DFT results

When the point defect V_Cu⁰ (next to 8 Al and 6 Cu) in orthorhombic IrCu₅Al₆ (space group Pmmm, orthorhombic) (24-atom supercell) is calculated with r2SCAN, the mean radial shift ⟨Δr⟩ of the defect's first neighbours (negative if inward) is -0.035 Å and the maximum host-atom displacement is 0.126 Å.
We ran PBE+D3(BJ) on the point defect Mo_Nb⁰ in hexagonal NbMoSe₄ (space group P6̄m2, hexagonal) (24-atom supercell) and found that its mean radial shift ⟨Δr⟩ of the defect's first neighbours (negative if inward) is -0.037 Å and its maximum host-atom displacement is 0.066 Å.
We ran PBE on the point defect Ga_Pt⁰ in rhombohedral Li₄PtPdGa₂ (space group R3m, rhombohedral) (32-atom supercell) and found that its mean radial shift ⟨Δr⟩ of the defect's first neighbours (negative if inward) is 0.031 Å and its maximum host-atom displacement is 0.075 Å.
We ran r2SCAN on the point defect V_O⁰ (next to 2 Cd, 1 Mg and 1 Zn) in monoclinic MgCdZnO₃ (space group Cm, monoclinic) (36-atom supercell) and found that its mean radial shift ⟨Δr⟩ of the defect's first neighbours (negative if inward) is -0.123 Å and its maximum host-atom displacement is 0.356 Å.
We ran PBEsol on a neutral Ti vacancy in TiO2-II (space group Pbcn) (24-atom cell) and found that its mean radial shift ⟨Δr⟩ of the defect's first neighbours (negative if inward) is 0.157 Å and its maximum host-atom displacement is 0.292 Å.
When the point defect V_Sb⁰ in tetragonal Na₂Mn₂AsSb (space group P4mm, tetragonal) (24-atom supercell) is calculated with PBEsol, the mean radial shift ⟨Δr⟩ of the defect's first neighbours (negative if inward) is -0.235 Å and the maximum host-atom displacement is 0.259 Å.
We ran PBE on a neutral Pb-on-Se antisite in rock-salt PbSe (space group Fm-3m) (32-atom cell) and found that its mean radial shift ⟨Δr⟩ of the defect's first neighbours (negative if inward) is 0.092 Å and its maximum host-atom displacement is 0.092 Å.
We ran r²SCAN+D3(BJ) on the point defect V_Se⁰ (site 1 of 4) in trigonal NbMoS₂Se₂ (space group P3m1, trigonal) (36-atom supercell) and found that its mean radial shift ⟨Δr⟩ of the defect's first neighbours (negative if inward) is 0.017 Å and its maximum host-atom displacement is 0.115 Å.
When the point defect V_Al⁰ (site 2 of 2) in monoclinic InGaAl₂N₄ (space group Pm, monoclinic) (32-atom supercell) is calculated with r2SCAN, the mean radial shift ⟨Δr⟩ of the defect's first neighbours (negative if inward) is 0.293 Å and the maximum host-atom displacement is 0.347 Å.
When a neutral O vacancy (site 1 of 3) in PbGe3O8 (space group Immm) (24-atom cell) is calculated with PBEsol, the mean radial shift ⟨Δr⟩ of the defect's first neighbours (negative if inward) is -0.040 Å and the maximum host-atom displacement is 0.861 Å.
When the point defect P_Mo⁰ (site 2 of 2) in hexagonal molybdenum phosphide (space group P6₃/mmc, hexagonal) (32-atom supercell) is calculated with PBEsol, the mean radial shift ⟨Δr⟩ of the defect's first neighbours (negative if inward) is -0.006 Å and the maximum host-atom displacement is 0.062 Å.
We ran PBE on the point defect Si_Ge⁰ (site 1 of 3) in trigonal Si₂CGe (space group P3m1, trigonal) (36-atom supercell) and found that its mean radial shift ⟨Δr⟩ of the defect's first neighbours (negative if inward) is -0.038 Å and its maximum host-atom displacement is 0.042 Å.
When the point defect Al_P⁰ (site 2 of 2) in rhombohedral Al₂PAs (space group R3m, rhombohedral) (32-atom supercell) is calculated with PBE, the mean radial shift ⟨Δr⟩ of the defect's first neighbours (negative if inward) is 0.143 Å and the maximum host-atom displacement is 0.162 Å.
When the point defect V_O⁰ in tetragonal LaZnPO (space group P4/nmm, tetragonal) ((001) biaxial strain ε = -2.4% (indexed on the ordered crystal's axes), 32 atoms per cell) is calculated with PBE, the mean radial shift ⟨Δr⟩ of the defect's first neighbours (negative if inward) is 0.122 Å and the maximum host-atom displacement is 0.138 Å.
When a neutral Se vacancy in Hg2SeS (space group P-4m2) (32-atom cell) is calculated with LDA, the mean radial shift ⟨Δr⟩ of the defect's first neighbours (negative if inward) is -0.686 Å and the maximum host-atom displacement is 0.686 Å.
When a neutral Ti vacancy in ZrTiSi4 (space group Amm2) (30-atom cell) is calculated with PBEsol, the mean radial shift ⟨Δr⟩ of the defect's first neighbours (negative if inward) is -0.091 Å and the maximum host-atom displacement is 0.154 Å.
We ran PBEsol on the point defect V_Zr⁰ (site 1 of 4) in monoclinic Zr₆CN₅ (space group P2/m, monoclinic) (24-atom supercell) and found that its mean radial shift ⟨Δr⟩ of the defect's first neighbours (negative if inward) is 0.102 Å and its maximum host-atom displacement is 0.102 Å.
We ran PBEsol on the point defect V_B⁰ in orthorhombic FeNiB (space group Ima2, orthorhombic) (24-atom supercell) and found that its mean radial shift ⟨Δr⟩ of the defect's first neighbours (negative if inward) is -0.010 Å and its maximum host-atom displacement is 0.054 Å.
We ran PBE on the point defect V_Ba⁰ in cotunnite-type barium chloride (24-atom supercell) and found that its mean radial shift ⟨Δr⟩ of the defect's first neighbours (negative if inward) is 0.110 Å and its maximum host-atom displacement is 0.705 Å.
When the point defect Ga_Al⁰ in rhombohedral In₂GaAlO₆ (space group R3, rhombohedral) (40-atom supercell) is calculated with PBE, the mean radial shift ⟨Δr⟩ of the defect's first neighbours (negative if inward) is 0.059 Å and the maximum host-atom displacement is 0.071 Å.
We ran r2SCAN on the point defect V_As⁰ in tetragonal Ga₄P₂SbAs (space group I4̄, tetragonal) (40-atom supercell) and found that its mean radial shift ⟨Δr⟩ of the defect's first neighbours (negative if inward) is -0.183 Å and its maximum host-atom displacement is 0.713 Å.
When a neutral Te vacancy in Zn4SSe2Te (space group P3m1) (32-atom cell) is calculated with PBE, the mean radial shift ⟨Δr⟩ of the defect's first neighbours (negative if inward) is -0.256 Å and the maximum host-atom displacement is 0.602 Å.
When the point defect V_H⁰ in β-CdH₂O₂ (30-atom supercell) is calculated with r²SCAN+rVV10, the mean radial shift ⟨Δr⟩ of the defect's first neighbours (negative if inward) is -0.003 Å and the maximum host-atom displacement is 0.367 Å.
We ran PBE on the point defect In_Sb⁰ (site 5 of 7) in rhombohedral In₆GaSb₇ (space group R3m, rhombohedral) (42-atom supercell) and found that its mean radial shift ⟨Δr⟩ of the defect's first neighbours (negative if inward) is -0.025 Å and its maximum host-atom displacement is 0.051 Å.